Computed values

We ran PBE on La3Os2Cu2Br2 [P3m1] and found that its formation energy from the elements is -0.69 eV per atom.
We ran r2SCAN+rVV10 on CsFe2As2 [I4/mmm] and found that its formation energy from the elements is -0.38 eV per atom.